First-principles data

1. orthorhombic Mg5MnRh6 [#65]: r2SCAN meta-GGA maximum ρλ over the transport axes 14.6 ×10⁻¹⁶ Ω m²